| Formula | Symmetry | Case | Method | Remark | Result |
|---|---|---|---|---|---|
| Ga2SeS | - | 2D form | HSE06 hybrid DFT | doubtful | ionization potential 6.7 eV |
| Ge4SSe3 | No. 6 | - | rev-vdW-DF2 | - | lattice constant a 4.371 angstrom; b-axis length 3.840 angstrom; lattice parameter c 10.88 angstrom; density ρ 5.087 g/cm³; average nearest-neighbor distance 2.543 angstrom; cell angle beta (conventional cell) 90.33 ° |
| TlGaSeTe | - | 2D form | r²SCAN+D3(BJ) | doubtful: it includes the strain energy of another functional's geometry | ΔHf -0.2 eV/atom |
| zinc-blende SiGe | F-43m | 1 + 1 superlattice | GGA-PBE | - | bulk elastic modulus 75 GPa |
| IrCo2Pt | C2/m | - | GGA-PBE | - | density of states within about 0.4 eV of the Fermi energy 1.192 states/eV per atom; spin polarization near the Fermi level -36.41 %; max. atomic spin moment ms 1.879 μ_B |
| ZnSiO3 | No. 12 | - | GGA-PBE | - | mean Zn–neighbor distance (6 nearest neighbors) 2.263 angstrom |
| CsTaSe3 | No. 186 | - | r2SCAN meta-GGA | - | density ρ 5.777 g/cm³; average nearest-neighbor distance 2.728 angstrom; lattice constant a 7.689 angstrom; lattice parameter c 6.183 angstrom; mean Se–neighbor distance (2 nearest neighbors) 2.614 angstrom |
| K2SnGeSb2 | P3m1 | 1 + 1 superlattice | PET-OMAD-S (machine-learned potential) | - | shear modulus (VRH average) 13.55 GPa; Hill Young's modulus EH 34.03 GPa; highest Gamma-point phonon wavenumber of the calculated cell 200.3 cm⁻¹; ν_VRH 0.256; longitudinal wave speed cL in a polycrystal 3.118 km/s; polycrystalline transverse sound velocity 1.786 km/s |
| CdZnSeS | No. 25 | 1/1 SL | GGA-PBEsol | - | electron effective mass m* 0.11 m₀ |
| InScSTe2 | - | sheet, two layers, parallel, S over In | HSEsol | doubtful | ionization potential 5.2 eV |
| ScBiSe2Te | - | 2D form, bilayer, 180° twist, Te on top of Sc | HSE06 hybrid DFT | - | calculated E_gap 0.5 eV |
| LiCdB2 | No. 187 | 1/1 SL | PET-OMat-S (machine-learned potential) | - | ΔHf 0.2 eV/atom |
| Ba2NbTiO6 | No. 123 | - | GGA-PBE | doubtful: it includes the strain energy of another functional's geometry | ΔHf -3.0 eV/atom |
| KInOSe | Pmm2 | - | LAK | - | density of states within about 0.4 eV of the Fermi energy 0.076 states/eV per atom |
| BiSbTe3 | - | 2D form | DFT-LDA | - | ionization potential 5.3 eV |
| AsSbSe2Te | - | sheet, two layers, turned 180°, Se over Se | r2SCAN meta-GGA | doubtful | E_vac − E_CBM 4.9 eV |